Computed values

## a stack of MoS2, WS2 and WS2 (bottom to top) in AbA BcB AbA stacking, sites lettered from the bottom, anions in capitals, strained to a common lattice
r²SCAN+rVV10 results
remark: not checked against measurements
fraction of the CBM probability density in layer 2 from the bottom: 0.00 %
fraction of the CBM probability density in layer 3 from the bottom: 0.00 %